- YAl3N4 [No. 8], substitutional Er on the Al site (Er(Al)), ordered alloy, Wyckoff position 2a, coordinated by 4 N at an average distance of 1.96 Å: DD-RSH-CAM (remark: this charge state isn't settled) r_min(Er–N), charge state q = +1 2.19 angstrom, displacement of Er from the lattice site in charge state +1 0.06 angstrom, r_min(Er–N), charge state q = 0 2.21 angstrom, displacement of Er from the lattice site in charge state 0 0.09 angstrom
- Si2CN4 [#41], Er at the C position: HSE06 (remark: this charge state isn't settled) r_min(Er–N), charge state q = +3 2.31 angstrom, displacement of Er from the lattice site in charge state +3 2.28 angstrom, r_min(Er–N), charge state q = +2 2.19 angstrom, displacement of Er from the lattice site in charge state +2 2.45 angstrom, r_min(Er–N), charge state q = +1 2.15 angstrom, displacement of Er from the lattice site in charge state +1 2.34 angstrom